First-principles data

- Rb₂ReBr₅F (I4mm): r²SCAN+rVV10 shifted to the HSE06 gap zero-frequency electronic refractive index 1.88, electronic dielectric constant 3.53, index of refraction at 589 nm 1.94, static electronic birefringence 0.110, refractive-index anisotropy at 589 nm 0.137, Abbe's number 15
- intermetallic HfCrRuGa (F4̄3m): r²SCAN with spin–orbit coupling spin-only magnetisation 0.57 T
- K₂ZrTe₃O₁₂ (R3̄m): r2SCAN meta-GGA electron mass m* in the basal (ab) plane 0.52 m_0, me* along c 0.46 m_0
- KCaRhCl₆ (potassium calcium rhodium chloride) (P3̄1c): r²SCAN with spin–orbit coupling valence-band spin splitting Δv 0.00 meV, valence-band spin-splitting strength αv 0.00 eV Å, spin splitting ΔCB 0.00 meV, k-linear conduction-band spin-splitting coefficient 0.00 eV Å
- Pt₂SbTe₃ (P3̄m1): r²SCAN+rVV10 bare plasma frequency ωpl 4.67 eV, r.m.s. Fermi speed 8.07 ×10⁵ m/s, λ × ρ0 19.5 ×10⁻¹⁶ Ω m², lowest plasma frequency ωp 3.84 eV, Drude plasma energy (maximum over directions) 5.04 eV, product of bulk resistivity and mean free path (ρ0λ) along the optimal axis 17.1 ×10⁻¹⁶ Ω m²
- Nb2Ir2GaBi (I-42d): r²SCAN shifted to the HSE06 gap zero-frequency electronic refractive index 4.35, electronic dielectric constant 18.9, index of refraction at 589 nm 6.19, static electronic birefringence 0.020, refractive-index anisotropy at 589 nm 0.149, direct absorption onset at α = 1 μm⁻¹ 1.52 eV
- RbTeS3 (P-1): r²SCAN with spin–orbit coupling valence-band spin splitting Δv 0.00 meV, valence-band spin-splitting strength αv 0.00 eV Å, spin splitting ΔCB 0.00 meV, k-linear conduction-band spin-splitting coefficient 0.00 eV Å
- MnCo₂As (manganese cobalt arsenide) (Fm3̄m): r2SCAN meta-GGA bare plasma frequency ωpl 4.96 eV, r.m.s. Fermi speed 6.28 ×10⁵ m/s, λ × ρ0 13.4 ×10⁻¹⁶ Ω m², charge-current spin polarization Pj 100 %